First-principles data

Within LAK on r²SCAN geometries, a Zn atom (bonded to 4 O; 2.64 Å from the defect) at interstitial H (charge -1; as a hydroxyl; nearest metals Zn at 2.4 Å, Ga at 2.6 Å, Zn at 2.6 Å, Ga at 2.7 Å and Zn at 2.8 Å) in amorphous 1:1:4 indium-gallium-zinc oxide (remark: such values missed their lab check; a learned potential made the glass; the structure isn't a minimum in HSE06; it may ionize in a larger cell; metals trap two of the electrons, and in HSE06 such forms are almost never as stable as charge +1; includes a lasting rearrangement of the glass) is found to have a C_Q (e²qQ/h) of ⁶⁷Zn of -17.0 MHz.
Within r2SCAN, an O atom (bonded to 4 In at 2.12 to 2.21 Å) in amorphous oxide of In and Ga in the atomic ratio 1:1 (defect-free, melt-quenched sample 5) (remark: such values missed their lab check; a learned potential made the glass) is found to have a ¹⁷O QCC (C_Q) of 1.52 MHz and an asymmetry parameter η of the electric field gradient tensor of 0.74.
Within DD-r²SCAN, Y on Hf's site next to interstitial H in monoclinic HfO2 (space group P21/c) (net spin 1 μB at charge -1 and 0 μB at charge -2, in a metastable form at charge -2) (remark: one charge is never the lowest (negative U); the pair isn't bound at some charges) is found to have a mass-weighted atomic displacement between the relaxed -1 and -2 charge states of 2.33 amu^½ Å and a largest shift in atomic position between the relaxed -1 and -2 charge states of 0.13 Å.
Rhenium substituting for indium in GaInO4Zn (space group R3m, No. 160) (ordered host, defect charge +1, spin moment 3 μB per defect, carrier scattering of phonons omitted, defect density 1E20/cm³, direction-averaged) was studied in PBEsol (partly with r²SCAN force constants) + T-matrix and Boltzmann transport (remark: the same calculation in r2SCAN missed its lab check on dopants that give free carriers; the defect's scattering is probably a little low; leaves out scattering by the defect's spin or reorientation; the real, disordered material conducts heat much less well), where its lattice thermal conductivity at 300 K with a boundary scattering length of 20 nm equals 5.17 W/m-K, its lattice thermal conductivity at 300 K with a boundary scattering length of 100 nm equals 9.07 W/m-K and its lattice thermal conductivity at 300 K with a boundary scattering length of 1000 nm equals 15.1 W/m-K.
Within harmonic transition-state theory on r²SCAN+rVV10//rev-vdW-DF2, the elementary step TaCl5* → TaCl4* + Cl* on the Al termination of Al3Ta(110) at 17.2 nm⁻² H precoverage (lateral cell area: 1.4 nm²) (remark: the same calculation in rev-vdW-DF2 missed its lab check on clean surfaces' barriers; the surface itself rearranges; the search may have missed a lower arrangement of the layer; may include a further rebuilding of the surface; any barrier to entering the layer is left out; may be too fast, as any rise to the separated fragments isn't counted) is found to have a log10 of the reactive sticking coefficient at 300 °C, neglecting site blocking by the layer of 0.0.
A carbon interstitial defect in tetragonal F2Mg (at the chemical-potential limit giving the lowest formation energy, Δμ(C) = 0 eV (elemental reference)) was studied in r²SCAN with HSE06 band edges (remark: a lower state may be missing; not checked against measurements), where its formation energy at the VBM for charge state +1 equals 3.96 eV.
The reaction Fe* + 2 Cl* + 2 Hhfac(g) → Fe vacancy + Fe(hfac)2(g) + 2 HCl(g) at a top Fe atom (originally bonded to 5 Cl) on (10-14)-oriented FeCl2 surface (A = 1.50 nm² per surface cell) was studied in rev-vdW-DF2//r²SCAN+rVV10 (remark: r2SCAN+rVV10 missed its lab check on which materials etch; includes a rearrangement of the surface; its electronic state is in doubt; the vacancy's form may be peculiar to r2SCAN+rVV10), where its overall reaction energy per atom removed equals 0.71 eV.
gaseous Rh(EtCp)(cod) (name: (1,5-cyclooctadiene)(ethylcyclopentadienyl)rhodium) was studied in binary-encounter-Bethe (BEB) theory on G0W0 levels//ωB97X-D3(BJ) (remark: not checked against measurements), where its Maxwellian electron-impact ionization rate coefficient at Te = 2 eV equals 2.6e-15 m³/s, its Maxwellian electron-impact ionization rate coefficient at Te = 3 eV equals 1.6e-14 m³/s, its Maxwellian electron-impact ionization rate coefficient at Te = 5 eV equals 8.2e-14 m³/s and its Maxwellian electron-impact ionization rate coefficient at Te = 10 eV equals 3.7e-13 m³/s.
Within RPBE//rev-vdW-DF2, the reaction SiCl2CH2CHCH2* → SiClCH2CHCH2* + Cl* on Co/Si-terminated CoSi2(110) (remark: not checked against measurements; the surface itself rearranges) is found to have a reaction energy with each species adsorbed separately of 0.09 eV.
An O atom (in C5H5FeO3; bonded to 2 O) of the adsorbed product of the step O-Fe(C5H5)* + O3 → O-Fe(C5H5O3)* (earlier: FeCp2 binds at O-H and loses Cp as CpH) on silanol-terminated SiO2 (α-cristobalite, (101) face) with 4.9 single ≡Si–OH sites per nm² (θ = 0.61 nm⁻²) was studied in r²SCAN on r²SCAN+rVV10 geometries (remark: the product may have lower forms; less sure, as electrons probably drifted into a level that the hole pulls down), where its Q_Bader of O (final state, incl. core-hole charge) equals 0.04 e and its Bader electron gain ΔN of the adsorbate in response to core ionization (overestimates the transferred charge) equals 0.12.
Within RPBE//r²SCAN+rVV10, the removal of one surface atom as SiCl(g) on 4H-SiC(000-1) surface with every top-layer C capped by one H, after 9.2 H per nm² are exchanged for Cl (A = 0.98 nm² per surface cell) (remark: not checked against measurements; a rebuilt layer, which a real surface needn't reach; an upper bound; on the hexagonally stacked one of this polytype's two terraces) is found to have a ΔE_rem (minimum over sites found, any ligands supplied by the surface) of 4.69 eV.
An In atom (bonded to 5 O; 2.95 Å from the defect) at an O vacancy (charge 0; the missing O was bonded to 1 In and 2 Ga; nearest metals Ga at 1.7 Å, Ga at 2.0 Å, In at 2.4 Å, In at 2.9 Å and Ga at 3.7 Å) in amorphous oxide of In and Ga in the atomic ratio 2:1 was studied in r2SCAN (remark: not checked against measurements; a learned potential made the glass; it may ionize in a larger cell; with the core hole its sign may differ), where its initial-state In 1s core-level binding energy shift relative to the In average in the defect-free film equals 0.56 eV and its initial-state In 1s core-level binding energy shift relative to the same atom in the defect-free structure equals 0.11 eV.
Within r²SCAN with HSE06 band edges, lithium substituting for lead in orthorhombic O3PbZr (4g Wyckoff position, first shell of 4 oxygen atoms at an average distance of 2.50 Å, atoms exchanged with pure elemental reservoirs) (remark: not checked against measurements) is found to have a formation energy (EF = Eg/2) of -1.20 eV and a favoured charge state with the Fermi energy at the middle of the band gap of -1 e.
a T-phase (P42/nmc) Hf0.5Zr0.5O2 (001) film with 8 layers of metal ions and vacuum on both sides (3.6 x 3.6 x 5.2 Å reference cell for hkl, interleaved Hf and Zr planes, top and bottom surfaces each with 2 H2O adsorbed per 26 Å² cell) was studied in HSE06 on r²SCAN+rVV10 geometries (remark: this method missed its lab check; it may have no barrier to the lower form; sensitive to the arrangement of H; only metastable; the k-mesh can miss a band edge), where its ionisation energy I from bulk Ev at the face with higher E_vac equals 6.93 eV and its IP (bulk VBM, lower-vacuum-level side) equals 6.07 eV.
the reaction Ru(Me-amd)2(CO)2* → Ru(Me-amd)(CO)2* + Me-amd* on Ru(0001) precovered with 12.6 Si per nm² (1.59 nm² cell, Me-amd: N,N'-dimethylacetamidinate) was studied in rev-vdW-DF2 (remark: this method missed its lab check on clean surfaces' barriers; the surface itself rearranges; an adsorbed state may be short-lived; the layer has a lower arrangement that the search missed; the search may have missed a lower arrangement of the layer; the path may rise further; only an estimate, as no saddle converged), where its forward barrier Ea,fwd, referenced to the adsorbed reactant equals 0.01 eV.
Within r²SCAN+rVV10, the band of the rock of CH3 bonded to N (the highest in wavenumber of 4 such; one mode per cell) at the reacting site before the step NMe2* → NMe* + CH3* (earlier: NMe2 is adsorbed alone) on pristine Mo(110) (A_cell = 1.1 nm²) is found to have a share of the assigned vibration in the band of 74 %.
Within HSE06 on r²SCAN geometries, an O atom (bonded to 1 In and 2 Ga; 2.72 Å from the defect) at an O vacancy holding one H (charge -1; as H on metal; the missing O was bonded to 2 In and 1 Ga; nearest metals In at 1.9 Å, In at 2.1 Å, Ga at 2.4 Å, Ga at 3.3 Å and Ga at 3.4 Å) in amorphous In-Ga-Zn oxide (In:Ga:Zn = 3:2:1) (remark: such values missed their lab check; a learned potential made the glass; it may ionize in a larger cell; metals trap two of the electrons, and in HSE06 such forms are almost never as stable as charge +1) is found to have a ¹⁷O QCC (C_Q) of 5.56 MHz.
Vanadium substituting for tin in rutile O2Sn (lowest-energy structure taken separately for each charge) was studied in r2SCAN (remark: the supercell may bias an open shell's anisotropy; not checked against measurements), where its lowest of the three principal elastic dipole components, charge -1, Fermi level pinned to the VBM (positive = lattice dilation) equals -4.1 eV, its middle eigenvalue of the elastic dipole tensor, charge state -1, EF at the valence band maximum (positive for lattice expansion) equals -3.9 eV and its P1 in the -1 charge state for EF = Ev (elastic dipole principal values ordered P1 ≥ P2 ≥ P3, positive for dilatation of the crystal) equals -2.5 eV.
Within DD-RSH-CAM, arsenic substituting for selenium in antimonselite (Sb2Se3) (Wyckoff position 4c, coordinated by 5 Sb at an average distance of 3.00 Å) is found to have a nearest-neighbor As-Se distance (charge state +5) of 2.38 Å, an off-center distance of the As dopant, charge state +5 of 2.16 Å, a nearest-neighbor As-Sb distance (charge state -1) of 2.63 Å and an off-center distance of the As dopant, charge state -1 of 0.08 Å.
Within r2SCAN, zirconium substituting for aluminum neighboring zirconium substituting for aluminum in alpha-Al2O3 (space group R-3c, No. 167) (charge state 0) (remark: such values missed their lab check, which had only other elements; the ground state's spin is unsure) is found to have a ΔEB(Al 2p) relative to the perfect crystal (initial state, mean of 5 atoms 3.0 Å from the defect centre) of -0.01 eV.
Within binary-encounter-Bethe (BEB) theory on G0W0 levels//ωB97X-D3(BJ), gaseous Ge(hmds)(OH) (name: (bis(trimethylsilyl)amido)(hydroxo)germanium) (remark: not checked against measurements) is found to have a total cross section for ionization by electron impact at 70 eV of 34.3 Å², a total cross section for ionization by electron impact at 100 eV of 32.9 Å², a total cross section for ionization by electron impact at 200 eV of 25.5 Å², a total cross section for ionization by electron impact at 500 eV of 14.7 Å² and a total cross section for ionization by electron impact at 1000 eV of 8.82 Å².
Ga:Hf0.75Zr0.25O2 in the antipolar Pbca phase, 6.25 cation% Ga, with compensating V_O on 1.56% of O sites (stress-free, Hf23Zr7Ga2O63 SQS supercell, one configuration) was studied in HSE06 on r²SCAN+rVV10 geometries (remark: not checked against measurements), where its calculated band gap (counting any defect levels) equals 5.2 eV.
Ni(acac)2 adsorbed on Al/Ni-terminated NiAl(110) precovered with 11.0 H per nm² (1.64 nm² cell, acac: acetylacetonate) was studied in optB88-vdW//rev-vdW-DF2 (remark: the same calculation in rev-vdW-DF2 missed its lab check on clean surfaces), where its adsorption energy E_ads (negative = bound) equals -2.03 eV and its change in adsorption energy relative to the clean surface (positive = weaker binding) equals 0.00 eV.
An O atom (bonded to 3 Ga; 2.75 Å from the defect) (the lower in coupling of 2 such) at interstitial H (charge -1; as H on metal; nearest metals Ga at 1.7 Å, Zn at 1.8 Å, Ga at 2.8 Å, Ga at 3.0 Å and Ga at 3.1 Å) in amorphous In-Ga-Zn oxide (In:Ga:Zn = 1:4:1) was studied in r2SCAN (remark: such values missed their lab check; a learned potential made the glass; usually not the lowest form at this charge), where its ¹⁷O QCC (C_Q) equals -5.95 MHz and its asymmetry parameter η of the electric field gradient tensor equals 0.76.
Within B2GP-PLYP-D3(BJ)//ωB97X-D3(BJ), the gas-phase dissociative electron attachment e⁻ + LaCl2(OtBu) → LaCl(OtBu) + Cl⁻ (remark: not checked against measurements) is found to have a reaction threshold energy from thermochemistry at 0 K of 1.73 eV.
gaseous SF3 (name: sulfur trifluoride) was studied in binary-encounter-Bethe (BEB) theory on G0W0 levels//ωB97X-D3(BJ) (remark: not checked against measurements), where its electron energy E_max at peak ionization cross section equals 108 eV.
Se-substituted GaP (F-43m, 3.12% Se occupancy on the P site, 7.7×10²⁰ cm⁻³) (non-SOC calculation, ordered array of neutral impurities, host at its undoped r2SCAN lattice constants) was studied in HSE06 on r²SCAN geometries (remark: not checked against measurements), where its height of the Fermi level above the conduction band bottom for rigid-band doping of the pure crystal to the same free-electron density equals 0.228 eV and its D(EF) for rigid bands of the pure host at matched electron density equals 5.3e+21 per eV per cm³.
Within LAK on r²SCAN geometries, a Ga atom (bonded to 4 O; 2.73 Å from the defect) at interstitial H (charge -1; as a hydroxyl; nearest metals Ga at 2.4 Å, Zn at 2.5 Å, Zn at 2.5 Å, Ga at 2.6 Å and Ga at 2.7 Å) in amorphous oxide of Ga and Zn in the atomic ratio 5:1 (remark: such values missed their lab check; a learned potential made the glass; metals trap two of the electrons; includes a lasting rearrangement of the glass) is found to have a ⁷¹Ga NMR quadrupolar coupling parameter C_Q of 14.3 MHz.
An In atom (bonded to 5 O at 2.03 to 2.18 Å) in amorphous oxide of In and Zn in the atomic ratio 1:1 (defect-free, melt-quenched sample 5) was studied in r2SCAN (remark: such values missed their lab check, which had only other elements; a learned potential made the glass), where its QCC C_Q for In-115 equals -156 MHz and its asymmetry parameter η of the electric field gradient tensor equals 0.50.
Within r2SCAN, an In atom (neighbours O at 2.10, 2.10, 2.11, 2.28 and 2.32 Å; nearest metal Zn at 3.11 Å; 4.26 Å from the defect) at an O vacancy holding one H (charge 0; as H on metal; the missing O was bonded to 1 In, 2 Ga and 1 Zn; nearest metals Zn at 1.7 Å, Ga at 1.9 Å, Ga at 2.3 Å, In at 2.7 Å and Ga at 3.2 Å) in amorphous 1:3:6 indium-gallium-zinc oxide (remark: a learned potential made the glass; it may ionize in a larger cell; this form is never the stable one in HSE06) is found to have a local s spin magnetization inside the PAW sphere of 0.011 electrons, a l = 1 projected spin population in the atom's PAW augmentation sphere of 0.003 electrons and a d contribution to the atomic spin moment inside the PAW sphere of 0.000 electrons.
Within r²SCAN+rVV10, the etch step *Al + *OH + HBr(g) → *Al-Br + H2O(g) (HBr turning OH into H2O) on AlN(0001) with 75% of the top-layer Al atoms terminated by OH and 25% by H2O (1.00 nm² slab model) (remark: not checked against measurements; includes a rearrangement after desorption; other bonds change too; the polar slab has an unscreened field; the surface is metastable, as it has a lower form) is found to have a desorption energy of the gas-phase product of 0.31 eV.
Cleavage fracture on a (111) plane decorated with Ni_Au substitutional defects in Au (space group Fm-3m, No. 225) (Ni at the cleaved surface after relaxation, Ni areal density 3.39 nm⁻², i.e. 1 per 4 in-plane primitive cells, uncharged cell, interlayer spacing 2.38 Å at the cut) was studied in r2SCAN, where its WF (of the face with Ni) equals 5.0 eV.